Computed values

Task: estimate the r2SCAN+rVV10 result for HfSiTe (P4/nmm, tetragonal).
Answer: spin polarisation of the current, negative for the minority spin 0.0 %, root-mean-square Fermi velocity 7.64 10⁵ m/s, lowest plasma frequency of any direction 1.25 eV, resistivity times mean free path 29.4 10⁻¹⁶ Ω m², resistivity times mean free path, along the best axis 20.9 10⁻¹⁶ Ω m² and resistivity times mean free path, along the worst axis 159.2 10⁻¹⁶ Ω m²

Q: What does DFT-r2SCAN give for TiCoP (Pnma)?
A: The spin polarisation of the current, negative for the minority spin is 0.0 %, the lowest plasma frequency of any direction is 0.95 eV, the highest plasma frequency of any direction is 1.15 eV, the resistivity times mean free path is 92.0 10⁻¹⁶ Ω m², the resistivity times mean free path, along the best axis is 76.7 10⁻¹⁶ Ω m² and the resistivity times mean free path, along the worst axis is 103.6 10⁻¹⁶ Ω m².

Q: What does DFT-PBEsol give for Ti<sub>2</sub>Ni<sub>4</sub>P<sub>3</sub> (Amm2, orthorhombic)?
A: The spin polarisation of the current, negative for the minority spin is 0.0 %.

Task: estimate the DFT-r2SCAN result for ZrNiSi (Pnma, orthorhombic).
Answer: spin polarisation of the current, negative for the minority spin 0.0 %, lowest plasma frequency of any direction 1.03 eV, highest plasma frequency of any direction 1.31 eV, resistivity times mean free path 93.8 10⁻¹⁶ Ω m², resistivity times mean free path, along the best axis 76.3 10⁻¹⁶ Ω m² and resistivity times mean free path, along the worst axis 126.5 10⁻¹⁶ Ω m²